Simulation summary

| Formula | Functional | Remark | Standard deviation over sites at the top of the valence band of the transition level (+2/0) [eV] | Standard deviation over sites at the top of the valence band of the transition level above valence band (+2/0) [eV] |
|---|---|---|---|---|
| self-trapped holes (a peroxide at charge +2) in amorphous In-Zn oxide (In:Zn = 5:1) | HSE06 | a learned potential made the glass; not checked against measurements, and a related check on crystals missed | 0.26 | 0.28 |